First-principles data

| compound | space group | method | remark | magnetization M [μB/atom] |
|---|---|---|---|---|
| Ca₃Ti₂O₇ (calcium titanium oxide) | Pbcn | r²SCAN | - | 0.00 |
| Mg₂CdIn₆Ge₃P₁₂ | I222 | r²SCAN | - | 0.00 |
| KHf₂Zr₄As₃Te₆ | Cm | r²SCAN | - | 0.00 |
| ZrNb₈ intermetallic | P-31m | r²SCAN | - | 0.00 |
| Ac₂PbSe (actinium lead selenide) | Cmcm | r²SCAN+rVV10 | - | 0.00 |
| Ba2HfO4 | I4/mmm | r²SCAN | - | 0.00 |
| Ba₃Ti₃H₂O₇ | P4/mmm | r²SCAN | the magnetic order is undecided | 0.02 |
| LiBiTe₂ (lithium bismuth telluride) | R-3m | r²SCAN+rVV10 | - | 0.00 |
| Na₂CuAuO₄ (sodium copper gold oxide) | P2/m | r²SCAN+U | - | 0.00 |
| LiMoO₃ (lithium molybdenum oxide) | R3c | r²SCAN | - | 0.00 |
| Sr2LaBiAlO4 | P4/nmm | GGA-PBEsol | - | 0.00 |
| Zr2MoC3 | P-3m1 | r²SCAN | - | 0.00 |